With DFT (r2SCAN), we obtain for a neutral O interstitial in InAl5As6 (P1) (36-atom cell) a maximum atomic displacement in the host lattice of 0.550 Å.

Calculations on a (110)-oriented TiPdZn2 surface (#216) (thickness t = 6.5 Å) with PET-MAD-S 1.6 (machine-learned potential) yield a γ_surf of 1.64 J/m².

With rev-vdW-DF2, we obtain for Ca2Ni2Zn (#71) an electronic density of states near the Fermi level (within about 0.2 eV) of 0.519 states/eV per atom.

Calculations on a (100)-oriented Ga5As4Sb surface (#119) (thickness t = 4.1 Å) with SevenNet-0 (machine-learned potential) yield a γ_surf of 0.38 J/m².

With HSE12, we obtain for a (010)-oriented V4NiGa surface (#65) (thickness t = 18.6 Å) a calculated band-gap energy of 0.00 eV.

Calculations on a neutral V_N center in Zr4InGeN2 (#187) (32-atom simulation cell) with r²SCAN+SOC yield an electronic density of states near the Fermi level (within about 0.4 eV) of 0.478 states/eV per atom.

With HSEsol, we obtain for RuSbP (Pmn21) an effective mass of electrons of 0.60 m_0.

With rVV10, we obtain for a Na_Li center in LiO8 (#2) (substitution level 1/4) a substitutional energy of 0.36 eV.